Computed values

Within GGA-PBEsol, rutile TiO2 with 2 Ti replaced by Ga and 1 oxygen vacancy in a supercell of 12 formula units (lowest arrangement found, stress-free, space group Pmm2, the ideal rutile cell's axes a ≤ b, single domain at 0 K and fixed strain) (remark: the same calculation in r2SCAN+rVV10 missed its lab check; a very soft mode makes the permittivity uncertain along one axis; functionals disagree over twofold along one direction; the cell is polar, so this may be a frozen ferroelectric's response; its symmetry isn't settled; undoped rutile TiO2 comes out much too soft) is found to have a lowest principal static permittivity of 87.8, a middle principal static permittivity of 141 and a highest principal static permittivity of 6580.
Within r2SCAN+rVV10 with PBEsol's Born charges and ε∞, rutile TiO2 with 4 Ce for Ti in 8 formula units (one quasi-random cell, stress-free, space group P1, the ideal rutile cell's axes a ≤ b, single domain at 0 K and fixed strain) (remark: this method missed its lab check; the rutile cell is partly reconstructed; the cell is polar, so this may be a frozen ferroelectric's response; undoped rutile TiO2 comes out much too soft) is found to have a lowest principal static permittivity of 26.2, a middle principal static permittivity of 39.2 and a highest principal static permittivity of 41.9.
TiO2:Sn (rutile, 5 Sn_Ti in 8 f.u.) (one quasi-random cell, stress-free, space group Imm2, the ideal rutile cell's axes a ≤ b, single domain at 0 K and fixed strain) was studied in r2SCAN+rVV10 with PBEsol's Born charges and ε∞ (remark: this method missed its lab check; the cell is polar, so this may be a frozen ferroelectric's response; undoped rutile TiO2 comes out much too soft), where its lowest principal static permittivity equals 24.6, its middle principal static permittivity equals 25.0 and its highest principal static permittivity equals 41.7.
rutile TiO2 with 4 Hf for Ti in 8 formula units (one quasi-random cell, stress-free, space group Cm, the ideal rutile cell's axes a ≤ b, single domain at 0 K and fixed strain) was studied in LDA (remark: the same calculation in r2SCAN+rVV10 missed its lab check; the cell is polar, so this may be a frozen ferroelectric's response; undoped rutile TiO2 comes out much too soft), where its lowest principal static permittivity equals 38.1, its middle principal static permittivity equals 65.2 and its highest principal static permittivity equals 94.7.
KNbO3 in its perovskite form ((001) film at -1% biaxial strain, space group Cm, pseudocubic axes a ≤ b, single domain at 0 K and fixed strain) was studied in r2SCAN+rVV10 with PBEsol's Born charges and ε∞ (remark: this method missed its lab check; functionals give different space groups; the cell is polar, so this may be a frozen ferroelectric's response), where its lowest principal static permittivity equals 19.2, its middle principal static permittivity equals 98.5 and its highest principal static permittivity equals 147.
rutile TiO2 with 2 Ti replaced by Al and 1 oxygen vacancy in a supercell of 8 formula units (pseudomorphic (110) film on MoO2, lowest-energy arrangement identified, space group P1, parent rutile axes, a ≤ b, single-domain constant-strain response at 0 K) was studied in GGA-PBEsol (remark: the same calculation in r2SCAN+rVV10 missed its lab check; the cell is polar, so this may be a frozen ferroelectric's response; undoped rutile TiO2 comes out much too soft), where its lowest principal static permittivity equals 28.0, its middle principal static permittivity equals 59.8 and its highest principal static permittivity equals 65.8.
Within r2SCAN+rVV10 with PBEsol's Born charges and ε∞, (Sc + Ta)-doped rutile TiO2 (16-f.u. cell, Ti sites substituted with 1 Sc and 1 Ta) (lowest arrangement found, stress-free, space group Fmm2, the ideal rutile cell's axes a ≤ b, single domain at 0 K and fixed strain) (remark: this method missed its lab check; a very soft mode makes the permittivity uncertain along one axis; functionals disagree over twofold along one direction; functionals disagree on how polar it is; the cell is polar, so this may be a frozen ferroelectric's response; its symmetry isn't settled; undoped rutile TiO2 comes out much too soft) is found to have a lowest principal static permittivity of 790, a middle principal static permittivity of 2090 and a highest principal static permittivity of 2930.
a (101)-oriented TiO2/GeO2 superlattice in the rutile structure (alternating 2 and 1 cation planes, relaxed to zero stress, space group P21/c, ideal rutile axes, single-domain response at constant strain and 0 K) was studied in r2SCAN+rVV10 with PBEsol's Born charges and ε∞ (remark: this method missed its lab check; undoped rutile TiO2 comes out much too soft), where its lowest principal static permittivity equals 34.9, its middle principal static permittivity equals 37.8 and its highest principal static permittivity equals 47.8.
perovskite-phase CaTiO3 with Y occupying 6 of the Ca sites and Al occupying 6 of the Ti sites in 8 formula units (one quasi-random cell, stress-free, space group Pm, pseudocubic axes a ≤ b ≤ c, single domain at 0 K and fixed strain) was studied in LDA (remark: the same calculation in r2SCAN+rVV10 missed its lab check; the perovskite cell's tilts and polarity may come from its cation order; r2SCAN+rVV10 overestimates undoped CaTiO3's permittivity), where its lowest principal static permittivity equals 18.5, its middle principal static permittivity equals 20.8 and its highest principal static permittivity equals 23.1.
Within r2SCAN+rVV10 with PBEsol's Born charges and ε∞, anatase TiO2 with 2 Lu for Ti and 1 O vacancy in 8 formula units (lowest arrangement found, stress-free, space group P1, the ideal anatase cell's axes a ≤ b, single domain at 0 K and fixed strain) (remark: this method missed its lab check; the anatase cell is probably only metastable; the anatase cell is partly reconstructed) is found to have a lowest principal static permittivity of 14.6, a middle principal static permittivity of 22.8 and a highest principal static permittivity of 23.8.
Within GGA-PBEsol, TiO2 in its rutile form ((110) film strained 50% of the way to the lattice of RuO2, space group Cmm2, the ideal rutile cell's axes a ≤ b, single domain at 0 K and fixed strain) (remark: the same calculation in r2SCAN+rVV10 missed its lab check; functionals disagree on how polar it is; the cell is polar, so this may be a frozen ferroelectric's response; undoped rutile TiO2 comes out much too soft) is found to have a lowest principal static permittivity of 141, a middle principal static permittivity of 185 and a highest principal static permittivity of 251.
Within r2SCAN+rVV10 with PBEsol's Born charges and ε∞, a (111) superlattice of perovskite SrTiO3 and CaTiO3 (3 and 1 cation planes in turn, stress-free, space group P1, pseudocubic axes a ≤ b ≤ c, single domain at 0 K and fixed strain) (remark: this method missed its lab check; functionals disagree over twofold along one direction; functionals disagree on how polar it is; the cell is polar, so this may be a frozen ferroelectric's response; omits the quantum motion that keeps real SrTiO3 non-polar) is found to have a lowest principal static permittivity of 129, a middle principal static permittivity of 189 and a highest principal static permittivity of 205.
the 4-formula-unit SrTiO3 perovskite supercell with 1 Zr substituted for Ti ((001) film biaxially strained by -1%, space group P1, axes apc ≤ bpc, single-domain state at 0 K, mechanically clamped) was studied in r2SCAN+rVV10 with PBEsol's Born charges and ε∞ (remark: this method missed its lab check; for one orientation of the dopants; the cell is polar, so this may be a frozen ferroelectric's response; omits the quantum motion that keeps real SrTiO3 non-polar), where its lowest principal static permittivity equals 42.3, its middle principal static permittivity equals 640 and its highest principal static permittivity equals 720.
Within r2SCAN+rVV10 with PBEsol's Born charges and ε∞, TiO2:Ge (rutile, 2 Ge_Ti in 8 f.u.) (single SQS, relaxed to zero stress, space group Cm, ideal rutile axes a ≤ b, single domain, 0 K, constant strain) (remark: this method missed its lab check; a very soft mode makes the permittivity uncertain along one axis; functionals disagree on whether it's polar; undoped rutile TiO2 comes out much too soft) is found to have a lowest principal static permittivity of 68.3, a middle principal static permittivity of 248 and a highest principal static permittivity of 317.
perovskite SrTiO3 with 1 Sc and 1 Ta both substituting for Ti per 4 formula units (lowest-energy config. found, stress = 0, SG P1, pseudocubic a ≤ b ≤ c, single domain, 0 K, const. strain) was studied in GGA-PBEsol (remark: the same calculation in r2SCAN+rVV10 missed its lab check; a very soft mode makes the permittivity uncertain along one axis; functionals disagree over twofold along one direction; functionals disagree on how polar it is; the cell is polar, so this may be a frozen ferroelectric's response; omits the quantum motion that keeps real SrTiO3 non-polar), where its lowest principal static permittivity equals 61.3, its middle principal static permittivity equals 79.4 and its highest principal static permittivity equals 90.9.
a (001) superlattice of rock-salt MgO and BeO (3 and 1 cation planes in turn, stress-free, space group Pmc21, pseudocubic axes a ≤ b, single domain at 0 K and fixed strain) was studied in LDA (remark: not checked against measurements; functionals disagree over twofold along one direction; functionals give different space groups; r2SCAN+rVV10 misses the rise in permittivity seen in real (Be,Mg)O films), where its lowest principal static permittivity equals 9.74, its middle principal static permittivity equals 9.93 and its highest principal static permittivity equals 34.6.
Within LDA, the 8-formula-unit BaTiO3 perovskite supercell with 3 Hf substituted for Ti (one quasi-random cell, stress-free, space group Cm, pseudocubic axes a ≤ b ≤ c, single domain at 0 K and fixed strain) (remark: the same calculation in r2SCAN+rVV10 missed its lab check; the cell is polar, so this may be a frozen ferroelectric's response) is found to have a lowest principal static permittivity of 39.8, a middle principal static permittivity of 50.0 and a highest principal static permittivity of 53.5.
Within LDA, (Ga, H) co-doped anatase TiO2 (1 Ga_Ti + 1 H_i in 8 f.u.) (energetically most favorable arrangement found, stress-free cell (P1), referred to ideal anatase axes with a ≤ b, mechanically clamped single-domain response at 0 K) (remark: the same calculation in r2SCAN+rVV10 missed its lab check) is found to have a lowest principal static permittivity of 22.5, a middle principal static permittivity of 42.5 and a highest principal static permittivity of 45.6.
Within GGA-PBEsol, rutile TiO2 with 1 Sc for Ti and 1 interstitial H in 16 formula units (lowest arrangement found, stress-free, space group P1, the ideal rutile cell's axes a ≤ b, single domain at 0 K and fixed strain) (remark: the same calculation in r2SCAN+rVV10 missed its lab check; the rutile cell can't hold a distortion that may lower it; functionals disagree on how polar it is; the cell is polar, so this may be a frozen ferroelectric's response; undoped rutile TiO2 comes out much too soft) is found to have a lowest principal static permittivity of 144, a middle principal static permittivity of 186 and a highest principal static permittivity of 300.
perovskite SrTiO3 ((110) film clamped to the lattice of CaRuO3, space group Imma, pseudocubic axes a ≤ b, single domain at 0 K and fixed strain) was studied in LDA (remark: the same calculation in r2SCAN+rVV10 missed its lab check; functionals disagree over twofold along one direction; functionals disagree on whether it's polar; omits the quantum motion that keeps real SrTiO3 non-polar), where its lowest principal static permittivity equals 96.2, its middle principal static permittivity equals 422 and its highest principal static permittivity equals 437.
Within GGA-PBEsol, CaZrO3 in its perovskite form ((110)-oriented film under -2% biaxial strain, Pnma phase, pseudocubic axes with a ≤ b, single domain, constant strain, T = 0 K) (remark: not checked against measurements) is found to have a lowest principal static permittivity of 30.2, a middle principal static permittivity of 31.1 and a highest principal static permittivity of 38.5.
perovskite SrTiO3 ((110) film clamped to the lattice of SrIrO3, space group Cc, pseudocubic axes a ≤ b, single domain at 0 K and fixed strain) was studied in r2SCAN+rVV10 with PBEsol's Born charges and ε∞ (remark: this method missed its lab check; a very soft mode makes the permittivity uncertain normal to the film; the cell is polar, so this may be a frozen ferroelectric's response; its symmetry isn't settled; omits the quantum motion that keeps real SrTiO3 non-polar), where its lowest principal static permittivity equals 87.6, its middle principal static permittivity equals 580 and its highest principal static permittivity equals 1380.
rutile TiO2 with 2 Er for Ti and 1 O vacancy in 8 formula units (lowest arrangement found, stress-free, space group Imm2, the ideal rutile cell's axes a ≤ b, single domain at 0 K and fixed strain) was studied in GGA-PBEsol (remark: the same calculation in r2SCAN+rVV10 missed its lab check; undoped rutile TiO2 comes out much too soft), where its lowest principal static permittivity equals 14.4, its middle principal static permittivity equals 42.8 and its highest principal static permittivity equals 47.5.
Within GGA-PBEsol, rutile TiO2 with 2 Ti replaced by La and 1 oxygen vacancy in a supercell of 12 formula units (configuration: lowest energy found, geometry: stress-free, space group: P1, axes: ideal rutile with a ≤ b, single domain, 0 K, fixed strain) (remark: the same calculation in r2SCAN+rVV10 missed its lab check; the rutile cell is probably only metastable; the rutile cell is partly reconstructed; the rutile cell can't hold a distortion that may lower it; the cell is polar, so this may be a frozen ferroelectric's response; undoped rutile TiO2 comes out much too soft) is found to have a lowest principal static permittivity of 37.0, a middle principal static permittivity of 39.2 and a highest principal static permittivity of 76.4.
Within LDA, a (110)-oriented SrTiO3/BaTiO3 perovskite superlattice (2 and 2 cation planes in turn, stress-free, space group Pc, pseudocubic axes a ≤ b, single domain at 0 K and fixed strain) (remark: the same calculation in r2SCAN+rVV10 missed its lab check; the cell is polar, so this may be a frozen ferroelectric's response; omits the quantum motion that keeps real SrTiO3 non-polar) is found to have a lowest principal static permittivity of 123, a middle principal static permittivity of 203 and a highest principal static permittivity of 443.
rutile TiO2 with 1 Si for Ti in 8 formula units ((101) film clamped to the lattice of RuO2, space group P-1, the ideal rutile cell's axes, single domain at 0 K and fixed strain) was studied in r2SCAN+rVV10 with PBEsol's Born charges and ε∞ (remark: this method missed its lab check; undoped rutile TiO2 comes out much too soft), where its lowest principal static permittivity equals 77.4, its middle principal static permittivity equals 91.9 and its highest principal static permittivity equals 117.
TiO2 in its rutile form (C2/c film in (111) orientation, strained toward WO2 by 50% of the lattice mismatch, ideal rutile axes labeled so that a ≤ b, one domain, fixed lattice vectors, T = 0 K) was studied in GGA-PBEsol (remark: the same calculation in r2SCAN+rVV10 missed its lab check; undoped rutile TiO2 comes out much too soft), where its lowest principal static permittivity equals 91.4, its middle principal static permittivity equals 144 and its highest principal static permittivity equals 317.
Si-alloyed anatase TiO2 with 1 Si on the Ti sublattice per 8 formula units ((001) film coherently strained by -2% in plane, P-42m, undistorted anatase frame with a ≤ b, monodomain at 0 K and fixed strain) was studied in GGA-PBEsol (remark: the same calculation in r2SCAN+rVV10 missed its lab check), where its lowest principal static permittivity equals 25.8, its middle principal static permittivity equals 32.9 and its highest principal static permittivity equals 32.9.
Within r2SCAN+rVV10 with PBEsol's Born charges and ε∞, NaTaO3 in its perovskite form (film with +1% equibiaxial strain in the (001) plane, P21/m symmetry, axes apc ≤ bpc, monodomain, cell fully clamped, 0 K) (remark: this method missed its lab check; a very soft mode makes the permittivity uncertain normal to the film; the soft mode is very sensitive to the pseudopotentials) is found to have a lowest principal static permittivity of 91.9, a middle principal static permittivity of 223 and a highest principal static permittivity of 1210.
Within LDA, (Mg + W)-doped rutile TiO2 (8-f.u. cell, Ti sites substituted with 1 Mg and 1 W) (configuration: lowest energy found, geometry: stress-free, space group: P1, axes: ideal rutile with a ≤ b, single domain, 0 K, fixed strain) (remark: the same calculation in r2SCAN+rVV10 missed its lab check; a very soft mode makes the permittivity uncertain along one axis; the cell is polar, so this may be a frozen ferroelectric's response; undoped rutile TiO2 comes out much too soft) is found to have a lowest principal static permittivity of 80.6, a middle principal static permittivity of 113 and a highest principal static permittivity of 510.
the 8-formula-unit CaTiO3 perovskite supercell with 4 Zr substituted for Ti (1 SQS cell, unstressed, sp. gr. P1, apc ≤ bpc ≤ cpc, monodomain, 0 K, const. strain) was studied in GGA-PBEsol (remark: the same calculation in r2SCAN+rVV10 missed its lab check; the cell is polar, so this may be a frozen ferroelectric's response; r2SCAN+rVV10 overestimates undoped CaTiO3's permittivity), where its lowest principal static permittivity equals 42.8, its middle principal static permittivity equals 47.3 and its highest principal static permittivity equals 91.6.
BaTiO3 in its perovskite form (R3m, relaxed at zero stress, pseudocubic axes a ≤ b ≤ c, monodomain, mechanically clamped response at 0 K) was studied in GGA-PBEsol (remark: the same calculation in r2SCAN+rVV10 missed its lab check; the cell is polar, so this may be a frozen ferroelectric's response), where its lowest principal static permittivity equals 34.4, its middle principal static permittivity equals 66.1 and its highest principal static permittivity equals 67.4.